DFT results

With HSE06 on r2SCAN geometries, we obtain for an O atom (bonded to 2 In and 1 Ga; 3.58 Å from the defect) at interstitial H (charge +1; as a hydroxyl; nearest metals In at 2.6 Å, In at 2.7 Å, In at 2.8 Å, In at 2.9 Å and In at 3.0 Å) in amorphous In-Ga oxide (In:Ga = 3:1) (remark: such values missed their lab check; a learned potential made the glass; includes a lasting rearrangement of the glass) a C_Q(¹⁷O) of 4.96 MHz.

With ωB97M-V//ωB97X-D3(BJ), we obtain for the dissociation of MoFCl3⁻ into MoCl3 and F⁻ in the gas phase (remark: not checked against measurements) a reaction energy for dissociation at 0 K of 4.01 eV.

With DFT-r2SCAN, we obtain for an O atom (bonded to 1 In, 1 Ga and 1 Zn; 3.82 Å from the defect) at interstitial H (charge +1; as a hydroxyl; nearest metals Ga at 2.4 Å, Zn at 2.7 Å, Zn at 2.9 Å, Zn at 2.9 Å and Ga at 3.1 Å) in a-InGaZnO4 (low density, 5.24 g/cc) (remark: not checked against measurements; a learned potential made the glass; without the cell's charged background, about 0.2 eV higher per unit of positive charge; with the core hole its sign may differ) an O 1s binding energy shift without final-state effects, relative to the O average in the defect-free film of 0.02 eV and an O 1s binding energy shift in the initial-state approximation, relative to the same atom without the defect of 0.18 eV.

Calculations on AlCl3 adsorbed on a full inhibitor layer of (dimethylamino)trimethylsilane (bound by SiMe3(NMe2) → SiC5H14N* + ½ H2; 2.0 per nm²), less one molecule per cell, on bare W(110) (1.48 nm² cell, gas at 10 Pa) with transition-state theory on rev-vdW-DF2//r2SCAN+rVV10 (remark: not checked against measurements; with estimated vibrations) yield a log10(equilibrium coverage) of the molecularly adsorbed species at 250 °C, as a fraction of sites and with reactions neglected of 0.0.

With DFT-PBEsol, we obtain for aluminum (Al) in Fm-3m a lattice parameter a of 4.015 angstrom. Experimentally, it has a = 4.05 Å (fcc, 298 K, X-ray diffraction).

Calculations on an In atom (bonded to 6 O at 2.05 to 2.26 Å) in amorphous In-Ga-Zn-O (In:Ga:Zn = 1:2:1) (no defects, quench #1) with r2SCAN with semicore states (remark: such values missed their lab check, which had only other elements; a learned potential made the glass) yield a ¹¹⁵In quadrupolar coupling constant C_Q of -206 MHz.

Calculations on TiI4 adsorbed on methylated amorphous SiO2 with 2.8 × 10¹⁴ Si-CH3/cm² and 1.4 × 10¹⁴ OH/cm² (SiOCH model) (surface cell area 1.45 nm²) with transition-state theory on ωB97M-V//r2SCAN+rVV10 (remark: not checked against measurements; one patch of a glass that a learned potential made; the slab may have a lower form) yield an Arrhenius desorption activation energy of the intact molecule at 250 °C of 0.57 eV, a log10[k_des,mol (s⁻¹)] at 150 °C of 10.4, a log10[k_des,mol (s⁻¹)] at 250 °C of 11.8 and a log10[k_des,mol (s⁻¹)] at 350 °C of 12.6.

With RPA+rSE@PBEsol//r2SCAN+rVV10, we obtain for MoOCl4 on an a-Al2O3 surface with an OH density of 7.2 nm⁻² (undissociated, 0.90 molecules/nm²) (remark: not checked against measurements; one small patch, and a learned potential made the glass; the surface is metastable, as it has a lower form) an adsorption energy, defined as E(adsorbate/surface) − E(surface) − E(free adsorbate) of -1.69 eV.

With collision-limit rate theory on ωB97M-V//ωB97X-D3(BJ), we obtain for the gas-phase reaction Al(CH3CH(CH3)O)(CH3)2 + Si(OH)(OSiH3)3 → Al(CH3)2(OH) + Si(OSiH3)3(OCH(CH3)2) (second reactant: a molecular model of a lone silanol; surface modeled: silica) (remark: not checked against measurements; no saddle was found, and the real rate may be far lower) a log10 of an upper limit on the rate constant (cm³ molecule⁻¹ s⁻¹) at 100 °C in the high-pressure limit of -9.9, a log10 of an upper limit on the rate constant (cm³ molecule⁻¹ s⁻¹) at 200 °C in the high-pressure limit of -10.0, a log10 of an upper limit on the rate constant (cm³ molecule⁻¹ s⁻¹) at 300 °C in the high-pressure limit of -10.0 and a log10 of an upper limit on the rate constant (cm³ molecule⁻¹ s⁻¹) at 400 °C in the high-pressure limit of -10.1.

With r2SCAN+rVV10, we obtain for the band of the antisymmetric Mo-O stretch of O bonded to Mo (one mode per cell) at the reacting site after the step N-H* + MoO2Cl2 → N-MoO2Cl* + HCl on fully passivated Si(100)-2×1 with one NH2 on each dimer atom along one side of the row and one H on each along the other (1.2 nm² surface cell) (remark: not checked against measurements; this method's intensities are noisy on Si and Ge, and weak ones by twofold or more; the product may have lower forms) a per-cell infrared absorption intensity for light polarized normal to the surface of 36 km/mol.

With ωB97M-V//r2SCAN+rVV10, we obtain for (cyclopentadienyl)tris(dimethylamido)hafnium adsorbed on a full inhibitor layer of trimethoxy(propyl)silane (bound by Si(nPr)(OMe)3 + H* → SiC5H13O2* + CH4O; 2.5 per nm²), less one molecule per cell, on a-HfO2 slab with 6.7 surface OH per nm² (surface cell area 1.19 nm²) (remark: not checked against measurements; one patch of a glass that a learned potential made) an E_ads of the molecule (negative = bound) of -1.18 eV.

Calculations on the reaction Mg(C5H5)2(g) + NH2* → NH(MgC5H5)* + C5H6(g) (exchange with a surface group; the two bonds swap partners) at a surface Ga atom on otherwise bare Al0.25Ga0.75N(10-10) (H on an adjacent N, 1.29 nm² surface cell) with transition-state theory on rev-vdW-DF2//r2SCAN+rVV10 (remark: not checked against measurements; a higher saddle may lie on the way; crowded by its periodic images; one random arrangement of the alloy; the saddle covers only a later part of the step) yield a base-10 logarithm of the rate constant (s⁻¹) at 700 °C, with the start of the path as the reference state of 5.7, a base-10 logarithm of the rate constant (s⁻¹) at 900 °C, with the start of the path as the reference state of 7.0 and a base-10 logarithm of the rate constant (s⁻¹) at 1100 °C, with the start of the path as the reference state of 7.9.